DFT results

| Formula | Symmetry | Case | Method | Result | experimental value |
|---|---|---|---|---|---|
| trigonal Cu5Zn4Al intermetallic | P-3m1, No. 164 | - | r2SCAN meta-GGA | net moment 0.00 μB per atom | - |
| MgAlCrO4 | Imma | - | r²SCAN+U | volume 9.9 Å³ per atom | - |
| rhombohedral silver copper oxide (AgCu3O2) | R-3m, No. 166 | temperature: 600, bands: hse06, carriers: electrons, doping: 19 | AMSET without the carriers' screening of phonons (r²SCAN's bands fitted to HSE06's, with spin-orbit coupling) | Seebeck coefficient with 10¹⁹ electrons per cm³ at 600 K by AMSET -443 μV/K; peak power factor with electrons at 600 K by AMSET 10.8 μW/(cm K²); peak power factor with electrons at 600 K by AMSET along the best axis 13.4 μW/(cm K²); ratio of the best axis's peak power factor with electrons at 600 K by AMSET to the worst axis's at that doping 1.4; peak figure of merit with electrons at 600 K for an assumed lattice 0.49 | - |
| tetragonal Co2Ni3Ag7Al4Ge2 | P4/mmm, No. 123 | - | r2SCAN meta-GGA | energy of formation -0.24 eV per atom | - |
| cubic zirconium cobalt arsenide (ZrCoAs) | F-43m, No. 216 | carriers: holes | PBEsol, with HSE06's band energies | hole mobility from full matrix elements, along the best axis 74 cm²/(V s); weighted hole mobility, the mobility times the density-of-states mass to the power 3/2 410 cm²/(V s); momentum relaxation time of holes 52 fs; size of the Seebeck coefficient with 10¹⁸ holes per cm³, by that model 600 μV/K; acoustic phonons' share of the holes' resistance, to the nearest 5% 5 %; holes' density-of-states mass on HSE06's bands 3.12 mₑ | - |
| rhombohedral MoO(OH) | R3m, No. 160 | - | r²SCAN+U | net moment 0.00 μB per atom | - |
| Cs2CaHgF6 | Fm-3m | - | a learned potential, Reuss's bound at 300 K, on a structure that the potential relaxed and DFT didn't | Reuss bulk modulus at 300 K by a learned potential 57.3 GPa | - |
| orthorhombic Ba11Si2As8 | Iba2, No. 45 | temperature: 300 | Boltzmann equation in PET-MAD, on a structure that the potential relaxed and DFT didn't | mean lattice thermal conductivity at 300 K by the Boltzmann equation in a learned potential 0.37 W/(m K); lattice thermal conductivity in its best direction at 300 K by the Boltzmann equation in a learned potential 0.39 W/(m K); lattice thermal conductivity in its worst direction at 300 K by the Boltzmann equation in a learned potential 0.35 W/(m K); ratio of the best direction's lattice thermal conductivity to the worst's at 300 K by the Boltzmann equation in a learned potential 1.10; mean lattice thermal conductivity with one isotope of each element at 300 K by the Boltzmann equation in a learned potential 0.37 W/(m K); mean width of the phonons, as a share of their frequency, at 300 K by the Boltzmann equation in a learned potential 4.29 % | - |
| Ta2W3Ge2Si8 | C2 | - | r²SCAN+rVV10 | bulk modulus 208 GPa | - |
| triclinic copper tantalum oxide (CuTa3O8) | P-1, No. 2 | - | HSE06 hybrid DFT | theoretical least direct gap 1.98 eV | - |
| orthorhombic Ba2ZrTe2Se2 | Pbam, No. 55 | - | HSE06 hybrid DFT | theoretical band gap 1.27 eV | - |
| orthorhombic Na2GeS3 | Cmc2_1, No. 36 | - | r²SCAN, averaged at 300 K, over all directions | mean hole mass 1.51 mₑ | - |
| InI | Cmcm | - | r²SCAN+rVV10 | density 5.57 g/cm³; cohesive energy 2.57 eV/atom | density = 5.31 g/cm³ (orthorhombic, 298 K), cohesive energy = 2.35 eV per atom |
| PtSiS | Pca21 | - | r²SCAN, from the elastic constants | longitudinal sound speed of a polycrystal 5.66 km/s; shear sound speed of a polycrystal 3.24 km/s; Debye temperature from the elastic constants 419 K | - |
| LaO(O3) | Pmn21 | - | HSE06 hybrid DFT | theoretical band gap 2.77 eV | - |
| orthorhombic Li3MgGeP3(100) surface | C222_1, No. 20 | - | r2SCAN meta-GGA | surface energy 0.52 J/m² | - |